Crystal  Symmetry  Case  Method  Refractive index n at 2000 nm (below the direct band gap)  Birefringence at 2000 nm (if below the direct band gap)
GaTeI  Pnnm, no. 58  gap: own, wavelength: 2000, thickness: 500  r2SCAN+rVV10 with independent particles and r2SCAN+rVV10's gap, at 2000 nm  2.76  0.234